{"compound": "CoCsCl3", "space_group": "P63/mmc", "system": "Ga_Co center, 1 in 6", "method": "PBE", "cell parameter a [Å]": 7.417, "c-axis lattice parameter [Å]": 5.963, "average of the 6 shortest interatomic distances from the doping site [Å]": 2.394, "change in cell volume per atom [%]": 1.037}